tetragonal ThNTe in P4/nmm, tetragonal / r2SCAN+rVV10 / calculated density: 9.26 g/cc / signed distance to the hull of all other phases (positive above): 165 meV atom⁻¹ / cohesive energy (E$_{coh}$): 6.18 eV per atom / DOS at the Fermi level: 0.49 per eV per atom
LuPtSn in P-62m / r2SCAN+rVV10 / calculated density: 13.18 g/cc / cohesive energy (E$_{coh}$): 5.88 eV per atom / DOS at the Fermi level: 0.283 per eV per atom
orthorhombic ordered Zr$_{0.5}$Ti$_{0.5}$B$_{2}$ in Cmmm, orthorhombic / DFT (r2SCAN) / calculated density: 5.17 g/cc / signed distance to the hull of all other phases (positive above): 256 meV atom⁻¹ / cohesive energy (E$_{coh}$): 6.69 eV per atom / DOS at the Fermi level: 0.11 per eV per atom
monoclinic ordered Hg$_{0.5}$Cd$_{0.5}$O in C2/m, monoclinic / DFT (r2SCAN) / calculated density: 8.89 g/cc / signed distance to the hull of all other phases (positive above): -17 meV atom⁻¹ / cohesive energy (E$_{coh}$): 2.66 eV per atom
monoclinic zirconium niobium nitride Zr$_{3}$Nb$_{2}$N$_{6}$ in C2/m, monoclinic / DFT (r2SCAN) / calculated density: 6.80 g/cc / signed distance to the hull of all other phases (positive above): 84 meV atom⁻¹ / cohesive energy (E$_{coh}$): 6.89 eV per atom / DOS at the Fermi level: 0.32 per eV per atom
tetragonal tungsten manganese boride W$_{2}$Mn$_{7}$B$_{6}$ in P$\bar{4}$2$_{1}$m, tetragonal / DFT (r2SCAN) / calculated density: 9.45 g/cc / cohesive energy (E$_{coh}$): 5.38 eV per atom / DOS at the Fermi level: 0.467 per eV per atom
orthorhombic Ba-Zn compound BaZn in Cmcm, orthorhombic / DFT (r2SCAN) / calculated density: 4.83 g/cc / cohesive energy (E$_{coh}$): 1.94 eV per atom / DOS at the Fermi level: 0.819 per eV per atom
tetragonal tantalum nickel phosphide Ta$_{4}$NiP in P4/mcc, tetragonal / r2SCAN+rVV10 / calculated density: 14.72 g/cc / signed distance to the hull of all other phases (positive above): 120 meV atom⁻¹ / cohesive energy (E$_{coh}$): 7.49 eV per atom / DOS at the Fermi level: 0.65 per eV per atom
Ni2Ga in Pnma, no spin / DFT (PBE) / calculated density: 8.74 g/cc / cohesive energy (E$_{coh}$): 4.39 eV per atom / DOS at the Fermi level: 0.72 per eV per atom
rhombohedral Ni$_{3}$TlGeS$_{2}$ in R$\bar{3}$m, rhombohedral / r2SCAN+rVV10 / calculated density: 7.98 g/cc / signed distance to the hull of all other phases (positive above): 112 meV atom⁻¹ / cohesive energy (E$_{coh}$): 4.20 eV per atom / DOS at the Fermi level: 0.59 per eV per atom
monoclinic Li$_{2}$SeO$_{4}$·H$_{2}$O in P2$_{1}$, monoclinic / DFT (PBE) / calculated density: 2.44 g/cc / signed distance to the hull of all other phases (positive above): 7 meV atom⁻¹ / cohesive energy (E$_{coh}$): 3.93 eV per atom [measured: density 2.56 g/cm³ (298 K)]
hexagonal cesium yttrium telluride CsYTe$_{2}$ in P6$_{3}$/mmc, hexagonal / r2SCAN+rVV10 / calculated density: 5.11 g/cc / signed distance to the hull of all other phases (positive above): -89 meV atom⁻¹ / cohesive energy (E$_{coh}$): 4.21 eV per atom
hexagonal ordered Hf$_{0.5}$Zr$_{0.5}$Br$_{2}$ in P$\bar{6}$m2, hexagonal / r2SCAN+rVV10 / calculated density: 6.67 g/cc / signed distance to the hull of all other phases (positive above): 23 meV atom⁻¹ / cohesive energy (E$_{coh}$): 4.52 eV per atom
monoclinic SrZrGeO$_{5}$ in C2/c, monoclinic / DFT (PBEsol) / calculated density: 4.91 g/cc
tetragonal rubidium manganese palladium fluoride Rb$_{2}$MnPdF$_{6}$ in P4/mmm, tetragonal / r2SCAN+U / calculated density: 4.76 g/cc / signed distance to the hull of all other phases (positive above): 44 meV atom⁻¹
tetragonal HfSiS in P4/nmm, tetragonal / r2SCAN+rVV10 / calculated density: 8.01 g/cc / signed distance to the hull of all other phases (positive above): -104 meV atom⁻¹ / cohesive energy (E$_{coh}$): 6.16 eV per atom / DOS at the Fermi level: 0.12 per eV per atom
orthorhombic Hf-Co-Be-Sn compound Hf$_{12}$Co$_{2}$Be$_{4}$Sn in Immm, orthorhombic, NSP calculation / DFT (r2SCAN) / calculated density: 11.62 g/cc / cohesive energy (E$_{coh}$): 5.56 eV per atom / DOS at the Fermi level: 0.769 per eV per atom
cubic mercury chromium oxide HgCr$_{2}$O$_{4}$ in Fd$\bar{3}$m, cubic / r2SCAN+U / calculated density: 7.44 g/cc / signed distance to the hull of all other phases (positive above): 5 meV atom⁻¹ [measured: density 7540 kg/m³ (cubic F)]
Co3TiO5 in C2 / r2SCAN+U / calculated density: 5.45 g/cc
MgSO4 in I41/amd / DFT (PBE) / calculated density: 3.10 g/cc / signed distance to the hull of all other phases (positive above): 83 meV atom⁻¹ / cohesive energy (E$_{coh}$): 4.68 eV per atom [measured: MgSO4 (orthorhombic): density 2.908 g/cm³ (calculated from unit cell, X-ray); MgSO4 (phase not stated): cohesive energy 2708.1 kJ/mol (enthalpy of atomisation at 298 K)]
Na3Cr(PO4)2 in C2/m / DFT (r2SCAN) / calculated density: 3.32 g/cc / signed distance to the hull of all other phases (positive above): -9 meV atom⁻¹ / cohesive energy (E$_{coh}$): 5.04 eV per atom
LiCr2F6 in C2 / DFT (r2SCAN) / calculated density: 3.78 g/cc / signed distance to the hull of all other phases (positive above): 17 meV atom⁻¹ / cohesive energy (E$_{coh}$): 4.53 eV per atom
tetragonal calcium manganese antimonide CaMn$_{2}$Sb$_{2}$ in P4mm, tetragonal / DFT (r2SCAN) / calculated density: 4.58 g/cc / cohesive energy (E$_{coh}$): 3.28 eV per atom
monoclinic calcium ytterbium hafnium oxide CaYbHf$_{2}$O$_{6}$ in P2$_{1}$/m, monoclinic / DFT (r2SCAN) / calculated density: 8.71 g/cc / signed distance to the hull of all other phases (positive above): 0 meV atom⁻¹ / cohesive energy (E$_{coh}$): 7.02 eV per atom